DFT results

* MgBe2P2 [P-3m1]: HSEsol calculated direct band gap 3.489 eV
* orthorhombic ordered Ba0.25Ca0.75Se [Imma]: r2SCAN meta-GGA formation enthalpy -2.27 eV/atom
* MnBiS2Br [C2/m]: HSE06 hybrid DFT (remark: not the ground state) calculated maximum gap around the Fermi energy 2.181 eV, calculated HOMO-LUMO energy gap ΔEHL 2.181 eV, largest single-site spin moment (m_max) 4.622 μ_B
* tetragonal PdIn6 [P4/mmm], neutral In_i, 28-atom cell: r2SCAN meta-GGA maximum host-atom displacement 0.266 Å
* triclinic ordered Ga0.7Al0.3 [P-1], neutral O_i, 30-atom cell, Ga-rich: r2SCAN meta-GGA defect formation energy -3.13 eV
* Ti3Zn2O, (001) slab, about 8 Å thick (on the ordered crystal's own axes): HISS (remark: doubtful: this k-mesh is coarse for a metal) workfunction 3.71 eV
* Ti3MoC3N [R3m]: r2SCAN meta-GGA formation enthalpy -1.05 eV/atom
* rhombohedral K2TlSbCl6 [R3], neutral V_K (site 1 of 2), 30-atom cell, from the pure elements: PBEsol+D3(BJ) (remark: doubtful: it includes the strain energy of another functional's geometry) defect formation energy 4.71 eV